{"formula": "intermetallic YZn₃Al₄", "sg": "P4/mmm, #123", "xc": "PBEsol", "volume [Å³/atom]": 18}
{"formula": "CaCdCu4O6", "sg": "Pmm2", "case": "+1.5% biaxial strain in the (100) plane", "xc": "PBEsol", "remark": "without LO-TO splitting", "highest zone-center phonon frequency [cm-1]": 601}
{"formula": "Sn5SSe3Te", "sg": "R3m", "xc": "PET-OMAD-S (machine-learned potential)", "shear modulus (Hill average) [GPa]": 23.73, "Young's modulus (Hill average) [GPa]": 61.97, "elastic constant C11 [GPa]": 84.41, "elastic constant C12 [GPa]": 30.41, "elastic constant C13 [GPa]": 45.41, "elastic constant C33 [GPa]": 67.44}
{"formula": "intermetallic MgRuGa", "sg": "Pmmm, #47", "case": "biaxial ε∥ = +1.6%, (100) plane", "xc": "HISS", "volume [Å³/atom]": 18}
{"formula": "Al₂In₃P₂Sb₃", "sg": "R3m, #160", "case": "uniaxial [1-100] strain of +3%, laterally clamped", "xc": "PET-OMat-S (machine-learned potential)", "lowest optical phonon at the zone centre (negative if imaginary) [cm⁻¹]": 27.17}
{"formula": "titanium tin carbide (Ti₂Sn₃C₅)", "sg": "P3m1, #156", "xc": "HSE06", "calculated smallest direct gap [eV]": 2.391}
{"formula": "NbMo5", "sg": "P4/mmm", "xc": "r2SCAN", "phonon-limited resistivity at 300 K [μΩ cm]": 5}
{"formula": "intermetallic ZrFeCo₄", "sg": "F-43m, #216", "xc": "MACE-MPA-0 (machine-learned potential)", "energy of mixing from ZrCo5 and ZrFe5 in the F-43m structure [meV/atom]": -39.41, "Poisson's ratio (Hill average)": 0.350, "longitudinal speed of sound in a polycrystal [km/s]": 5.833, "transverse speed of sound in a polycrystal [km/s]": 2.803, "elastic Debye temperature [K]": 399.5}